Computed values

rev-vdW-DF2 gives the band of the rock of SiH2 bonded to Cl and Si (mixed with the motion of the slab's own bonds; Si-Cl stretch of Cl bonded to Si; one mode per cell) at the reacting site after the step SiH2Cl2(g) → SiH2Cl* + Cl* (at two bonded surface atoms (bare Si and bare Si)) on otherwise H-covered Si(110) (1.3 nm² cell) (remark: the product may have lower forms) a vibrational frequency in the harmonic approximation of 472 cm-1.